Computed values

With r2SCAN+rVV10, we obtain for Fe2Co2Ni (I4mm) (remark: doubtful: it includes the strain energy of another functional's geometry) a formation energy from the elements of -0.01 eV atom⁻¹.
With rev-vdW-DF2, we obtain for TiW4Si10 (titanium tungsten silicide) (I4/mmm, no. 139) a formation energy from the elements of -0.26 eV atom⁻¹.
With rSCAN, we obtain for Mg2ZnCdS3Se (Amm2) a formation energy from the elements of -1.20 eV atom⁻¹.
Calculations on Cd2Zn3S3Se2 (Imm2) with PET-OMAD-S+D3(BJ) (machine-learned potential) yield a formation energy from the elements of -0.68 eV atom⁻¹.
With r2SCAN+rVV10, we obtain for S3SeW6 (Amm2, no. 38) a formation energy from the elements of -0.01 eV atom⁻¹.
With MACE-MPA-0 (machine-learned potential), we obtain for Cu2Ni3Ge2 (copper nickel germanide) (R-3m, no. 166) a formation energy from the elements of -0.17 eV atom⁻¹.
With PET-OMat-S (machine-learned potential), we obtain for Ti4CuGa5 intermetallic (P4/m, no. 83) a formation energy from the elements of -0.41 eV atom⁻¹.
Calculations on BaMgAuGa2 intermetallic (Imm2, no. 44) with DFT (LDA) (remark: doubtful: it includes the strain energy of another functional's geometry) yield a formation energy from the elements of -0.54 eV atom⁻¹.
Calculations on Pd4AlGaS6 (palladium aluminum gallium sulfide) (P1, no. 1) with PET-MAD-S 1.6 (machine-learned potential) yield a formation energy from the elements of -0.60 eV atom⁻¹.
Calculations on La6HfSc2 (Immm) with LAK (remark: doubtful: it includes the strain energy of another functional's geometry) yield a formation energy from the elements of 0.17 eV atom⁻¹.
Calculations on TlCdCrCl6 (thallium cadmium chromium chloride) (P312, no. 149) with DFT-PBEsol yield a formation energy from the elements of -1.12 eV atom⁻¹.
With DFT-HSE06, we obtain for AgHgIn2Pd4Sc8 (P2/m, no. 10) (remark: doubtful: it includes the strain energy of another functional's geometry) a formation energy from the elements of -0.72 eV atom⁻¹.
Calculations on CdPSSe2 (C2/m, no. 12) with r2SCAN+D3(BJ)-ATM yield a formation energy from the elements of -0.48 eV atom⁻¹.
With DFT-r2SCAN, we obtain for ScCuGa2 intermetallic (Cmcm, no. 63) a formation energy from the elements of -0.53 eV atom⁻¹.
With DFT-HSE06, we obtain for La4Zn3Ga intermetallic (R-3m, no. 166) (remark: doubtful: it includes the strain energy of another functional's geometry) a formation energy from the elements of -0.42 eV atom⁻¹.
Calculations on V3Ru intermetallic (Fm-3m, no. 225) with r2SCAN+SOC yield a formation energy from the elements of -0.33 eV atom⁻¹.
With DFT (LDA), we obtain for Ag2TcI6 (silver technetium iodide) (R-3, no. 148) (remark: doubtful: it includes the strain energy of another functional's geometry) a formation energy from the elements of -0.42 eV atom⁻¹.
With DFT-HSE06, we obtain for MnFe6Co7 intermetallic (P2/m, no. 10) (remark: doubtful: it includes the strain energy of another functional's geometry) a formation energy from the elements of -0.18 eV atom⁻¹.
Calculations on Ti2In2N (titanium indium nitride) (R-3m, no. 166) with DFT-r2SCAN yield a formation energy from the elements of -0.94 eV atom⁻¹.
With DFT-PBEsol, we obtain for La3Cu4Al4 intermetallic (I-43m, no. 217) a formation energy from the elements of -0.31 eV atom⁻¹.
With DFT-PBEsol, we obtain for BaInBi4 intermetallic (F-43m, no. 216) a formation energy from the elements of -0.30 eV atom⁻¹.
Calculations on tristrontium diarsenide (Sr3As2) (Immm, no. 71) with DFT (LDA) yield a formation energy from the elements of -1.13 eV atom⁻¹. Experiment gives Sr3As2 (phase not stated) a formation enthalpy of -147.3 kcal/mol, or -1.278 eV/atom (298 K).
With DFT-r2SCAN, we obtain for TiCu5Ag3 intermetallic (Imm2, no. 44) a formation energy from the elements of 0.14 eV atom⁻¹.
With PET-MAD-S 1.6 (machine-learned potential), we obtain for Se2Te3Zn5 (C2, no. 5) a formation energy from the elements of -0.69 eV atom⁻¹.
With PET-MAD-S 1.6 (machine-learned potential), we obtain for TaNbMoP3 (Amm2) a formation energy from the elements of -0.92 eV atom⁻¹.
Calculations on Y4Zn3Ga intermetallic (R-3m, no. 166) with DFT (LDA) (remark: doubtful: it includes the strain energy of another functional's geometry) yield a formation energy from the elements of -0.44 eV atom⁻¹.
With DFT (LDA), we obtain for AlAsGaSb (Cm, no. 8) (remark: doubtful: it includes the strain energy of another functional's geometry) a formation energy from the elements of -0.01 eV atom⁻¹.
With r2SCAN+SOC, we obtain for Sc8Bi3SbS4 (Fmm2) (remark: doubtful: it includes the strain energy of another functional's geometry) a formation energy from the elements of -1.43 eV atom⁻¹.
Calculations on As3Cd2Ge2P (C2, no. 5) with DFT-r2SCAN yield a formation energy from the elements of -0.15 eV atom⁻¹.
Calculations on As2Ba2BiPd4Sb (Cmcm, no. 63) with MS-PBEl (remark: doubtful: it includes the strain energy of another functional's geometry) yield a formation energy from the elements of -0.78 eV atom⁻¹.
With DFT-PBEsol, we obtain for CsHgInCl6 (cesium mercury indium chloride) (P312, no. 149) a formation energy from the elements of -1.24 eV atom⁻¹.
With OFR2, we obtain for ScHfAu4 (P4/mmm) (remark: doubtful: it includes the strain energy of another functional's geometry) a formation energy from the elements of -0.75 eV atom⁻¹.